Calculated properties

We ran r2SCAN on a neutral Zn vacancy (8-fold site) in Sr3Zn8Ga3 (P-1) (28-atom cell) and found that its mean outward relaxation of the nearest neighbours around the defect is 0.062 Å and its greatest distance moved by any host atom is 0.250 Å.
We ran r2SCAN on a neutral O vacancy in Zr3TiO (Pm-3m) (35-atom cell) and found that its mean outward relaxation of the nearest neighbours around the defect is -0.023 Å and its greatest distance moved by any host atom is 0.023 Å.
When a neutral vacancy on the antimony sublattice (VSb) in BaCaSb (P4/nmm) (24 atoms per supercell) is calculated with r2SCAN, the mean outward relaxation of the nearest neighbours around the defect is 0.018 Å and the greatest distance moved by any host atom is 0.069 Å.
When a neutral Cd vacancy in CdHg3Se2Te2 (R3m) (32-atom cell) is calculated with r2SCAN, the mean outward relaxation of the nearest neighbours around the defect is -0.167 Å and the greatest distance moved by any host atom is 0.348 Å.
When a neutral Mg-on-Sc antisite in MgSc2Hf (P4/mmm) (48-atom cell) is calculated with r2SCAN, the mean outward relaxation of the nearest neighbours around the defect is 0.013 Å and the greatest distance moved by any host atom is 0.071 Å.
We ran r2SCAN on neutral ruthenium on the nickel site (RuNi) in Y2RuNiGa4 (Amm2) (32 atoms per supercell) and found that its mean outward relaxation of the nearest neighbours around the defect is 0.060 Å and its greatest distance moved by any host atom is 0.118 Å.
We ran r2SCAN on a neutral Ge vacancy in Mn6Ge2P (P-62m) (27-atom cell) and found that its mean outward relaxation of the nearest neighbours around the defect is -0.007 Å and its greatest distance moved by any host atom is 0.104 Å.
We ran r2SCAN on a neutral vacancy on the platinum sublattice (VPt) (site 3 of 7) in Pt11In5 (P2/m) (32 atoms per supercell) and found that its mean outward relaxation of the nearest neighbours around the defect is -0.046 Å and its greatest distance moved by any host atom is 0.160 Å.
We ran r2SCAN on a neutral vacancy on the barium sublattice (VBa) in BaLaCuS2Se (Cmcm) (36 atoms per supercell) and found that its mean outward relaxation of the nearest neighbours around the defect is 0.089 Å and its greatest distance moved by any host atom is 0.115 Å.
When a neutral vacancy on the calcium sublattice (VCa) (site 1 of 2) in Ca2SnBiO6 (R3) (30 atoms per supercell) is calculated with r2SCAN, the mean outward relaxation of the nearest neighbours around the defect is 0.242 Å and the greatest distance moved by any host atom is 0.488 Å.
When neutral boron on the manganese site (BMn) in SrB2MnO6 (R-3) (40 atoms per supercell) is calculated with r2SCAN, the mean outward relaxation of the nearest neighbours around the defect is 0.095 Å and the greatest distance moved by any host atom is 0.403 Å.
When neutral iridium on the ytterbium site (IrYb) in cubic Laves phase YbIr2 (24 atoms per supercell) is calculated with r2SCAN, the mean outward relaxation of the nearest neighbours around the defect is -0.078 Å and the greatest distance moved by any host atom is 0.199 Å.
We ran r2SCAN on a neutral vacancy on the gallium sublattice (VGa) in Hf2GaN (R3m) (28 atoms per supercell) and found that its mean outward relaxation of the nearest neighbours around the defect is -0.011 Å and its greatest distance moved by any host atom is 0.063 Å.
We ran r2SCAN on a neutral O vacancy (site 4 of 8) in BiMn7O12 (Cm) (40-atom cell) and found that its mean outward relaxation of the nearest neighbours around the defect is -0.104 Å and its greatest distance moved by any host atom is 0.541 Å.
We ran r2SCAN on a neutral vacancy on the iron sublattice (VFe) (next to 3 Fe and 7 Ga) in ScFe5Ga7 (Cm) (26 atoms per supercell) and found that its mean outward relaxation of the nearest neighbours around the defect is -0.038 Å and its greatest distance moved by any host atom is 0.139 Å.
We ran r2SCAN on neutral germanium on the silicon site (GeSi) (site 3 of 9) in ordered Sn0.0625Ge0.125Si0.8125 (Cm) (32 atoms per supercell) and found that its mean outward relaxation of the nearest neighbours around the defect is 0.030 Å and its greatest distance moved by any host atom is 0.038 Å.
When neutral cobalt on the zirconium site (CoZr) in Zr2Co2Au (P4/mbm) (30 atoms per supercell) is calculated with PBEsol, the mean outward relaxation of the nearest neighbours around the defect is -0.203 Å and the greatest distance moved by any host atom is 0.255 Å.
We ran r2SCAN on a neutral vacancy on the zirconium sublattice (VZr) (6-fold site) in Zr4AuN3 (P6_3/mmc) (48 atoms per supercell) and found that its mean outward relaxation of the nearest neighbours around the defect is 0.110 Å and its greatest distance moved by any host atom is 0.122 Å.
We ran HSE06 on a neutral vacancy on the fluorine sublattice (VF) (next to 2 Ca, 8 F, 1 La and 1 Na) in NaCaLaF6 (P3) (27 atoms per supercell) and found that its mean outward relaxation of the nearest neighbours around the defect is 0.011 Å and its greatest distance moved by any host atom is 0.076 Å.
We ran r2SCAN on a neutral vacancy on the calcium sublattice (VCa) in Ca2SnBi4 (I4/mmm) (28 atoms per supercell) and found that its mean outward relaxation of the nearest neighbours around the defect is -0.116 Å and its greatest distance moved by any host atom is 0.288 Å.
When a neutral vacancy on the molybdenum sublattice (VMo) (site 2 of 2) in ordered Sr0.5Ca0.5MoO4 (I-4m2) (36 atoms per supercell) is calculated with r2SCAN, the mean outward relaxation of the nearest neighbours around the defect is -0.476 Å and the greatest distance moved by any host atom is 0.483 Å.
When a neutral vacancy on the cesium sublattice (VCs) in Cs2CaSe2 (C2/c) (30 atoms per supercell) is calculated with PBEsol, the mean outward relaxation of the nearest neighbours around the defect is -0.046 Å and the greatest distance moved by any host atom is 0.493 Å.
When a neutral vacancy on the tellurium sublattice (VTe) in ordered InTe0.25S0.75 (Pm) (32 atoms per supercell) is calculated with r2SCAN, the mean outward relaxation of the nearest neighbours around the defect is -0.183 Å and the greatest distance moved by any host atom is 0.603 Å.
When a neutral vacancy on the scandium sublattice (VSc) in Sc4FeRh3 (I4/mmm) (32 atoms per supercell) is calculated with r2SCAN, the mean outward relaxation of the nearest neighbours around the defect is -0.044 Å and the greatest distance moved by any host atom is 0.249 Å.